Calculated properties

At the transition-state theory on rev-vdW-DF2//r²SCAN+rVV10 level, dicarbonyl(methylcyclopentadienyl)(nitrosyl)molybdenum adsorbed on methylated amorphous SiO2 (a model of SiOCH), with 2.8 Si-CH3 and 1.4 OH per nm² (1.45 nm² cell) (remark: not checked against measurements; one patch of a glass that a learned potential made; the slab may have a lower form) shows an Arrhenius E_a for molecular desorption at 250 °C of 0.62 eV, a log10 of the rate constant for non-dissociative desorption in s⁻¹ at 150 °C of 11.2 and a log10 of the rate constant for non-dissociative desorption in s⁻¹ at 250 °C of 12.6.
According to transition-state theory on rev-vdW-DF2//r²SCAN+rVV10, PH3 adsorbed on adsorbate-free Ge(100) with p(2×2) dimer buckling (A = 1.28 nm² per cell) (remark: this method missed its lab check on desorption) has an Arrhenius E_a for molecular desorption at 250 °C of 0.70 eV, a log10 of the rate constant for non-dissociative desorption in s⁻¹ at 150 °C of 6.9, a log10 of the rate constant for non-dissociative desorption in s⁻¹ at 250 °C of 8.5, a log10 of the rate constant for non-dissociative desorption in s⁻¹ at 350 °C of 9.6 and a log10 of the rate constant for non-dissociative desorption in s⁻¹ at 450 °C of 10.4.
According to transition-state theory on HSE06-D3(BJ)//r²SCAN+rVV10, acetylacetone (enol) adsorbed on hydroxylated ZrO2(-111) in the monoclinic phase, with 4.5 bridging OH/nm² (A = 1.33 nm² per cell) (remark: not checked against measurements) has an Arrhenius E_a for molecular desorption at 250 °C of 1.15 eV, a log10 of the rate constant for non-dissociative desorption in s⁻¹ at 150 °C of 4.8, a log10 of the rate constant for non-dissociative desorption in s⁻¹ at 250 °C of 7.4, a log10 of the rate constant for non-dissociative desorption in s⁻¹ at 350 °C of 9.2 and a log10 of the rate constant for non-dissociative desorption in s⁻¹ at 450 °C of 10.4.
At the transition-state theory on optB88-vdW//r²SCAN+rVV10 level, HfCl4 adsorbed on a-Ta2O5 with an OH site density of 4.7 sites/nm² (A = 1.27 nm² per cell) (remark: not checked against measurements; one patch of a glass that a learned potential made; the slab has a lower form) shows an Arrhenius E_a for molecular desorption at 250 °C of 1.98 eV, a log10 of the rate constant for non-dissociative desorption in s⁻¹ at 150 °C of -5.7, a log10 of the rate constant for non-dissociative desorption in s⁻¹ at 250 °C of -1.2, a log10 of the rate constant for non-dissociative desorption in s⁻¹ at 350 °C of 1.9 and a log10 of the rate constant for non-dissociative desorption in s⁻¹ at 450 °C of 4.0.
According to transition-state theory on r²SCAN+rVV10, MoCl5 adsorbed on a full inhibitor layer of (dimethylamino)trimethylsilane (bound by SiMe3(NMe2) + H* → SiC3H9* + C2H7N; 2.8 per nm²), less one molecule per cell, on Cu2O(100) with 5.6 bridging OH per nm² (a model of copper's native oxide) (1.43 nm² cell) (remark: not checked against measurements; with estimated vibrations) has an Arrhenius E_a for molecular desorption at 400 °C of 2.43 eV, a log10 of the prefactor of molecular desorption in s⁻¹ at 400 °C of 16.6, a log10 of the rate constant for non-dissociative desorption in s⁻¹ at 250 °C of -6.8, a log10 of the rate constant for non-dissociative desorption in s⁻¹ at 400 °C of -1.6 and a log10 of the rate constant for non-dissociative desorption in s⁻¹ at 550 °C of 1.7.
At the transition-state theory on HSE06-D3(BJ)//r²SCAN+rVV10 level, butylphosphonic acid adsorbed on wz-CoO(0001) with 5.7 bridging OH nm⁻², as a model of the native oxide on cobalt (A = 1.40 nm² per cell) (remark: not checked against measurements) shows an Arrhenius E_a for molecular desorption at 250 °C of 2.18 eV, a log10 of the rate constant for non-dissociative desorption in s⁻¹ at 150 °C of -5.0, a log10 of the rate constant for non-dissociative desorption in s⁻¹ at 250 °C of 0.0, a log10 of the rate constant for non-dissociative desorption in s⁻¹ at 350 °C of 3.3 and a log10 of the rate constant for non-dissociative desorption in s⁻¹ at 450 °C of 5.7.
According to transition-state theory on ωB97M-V//r²SCAN+rVV10, tetrakis(dimethylamido)hafnium adsorbed on a full inhibitor layer of butylphosphonic acid (bound by BuPO3H2 + OH* → PC4H10O3* + H2O; 5.4 per nm²), less one molecule per cell, on a-Al2O3 with an OH site density of 7.2 sites/nm² (A = 1.11 nm² per cell) (remark: not checked against measurements; one patch of a glass that a learned potential made; the reference layer relaxed to a lower form; the slab has a lower form; with estimated vibrations) has an Arrhenius E_a for molecular desorption at 250 °C of 0.95 eV, a log10 of the rate constant for non-dissociative desorption in s⁻¹ at 150 °C of 7.8, a log10 of the rate constant for non-dissociative desorption in s⁻¹ at 250 °C of 10.0 and a log10 of the rate constant for non-dissociative desorption in s⁻¹ at 350 °C of 11.4.
According to transition-state theory on ωB97M-V//r²SCAN+rVV10, (cyclopentadienyl)tris(dimethylamido)hafnium adsorbed on a full inhibitor layer of methanesulfonic acid (bound by MeSO3H + NH2* → CH3SO3* + NH3; 3.4 per nm²), less one molecule per cell, on amorphous Si3N4 with 4.3×10¹⁴ cm⁻² NH2 and 4.3×10¹⁴ cm⁻² NH (A = 1.16 nm² per cell) (remark: not checked against measurements; one patch of a glass that a learned potential made; the slab has a lower form; with estimated vibrations) has an Arrhenius E_a for molecular desorption at 250 °C of 1.00 eV, a log10 of the rate constant for non-dissociative desorption in s⁻¹ at 150 °C of 7.2, a log10 of the rate constant for non-dissociative desorption in s⁻¹ at 250 °C of 9.5 and a log10 of the rate constant for non-dissociative desorption in s⁻¹ at 350 °C of 11.0.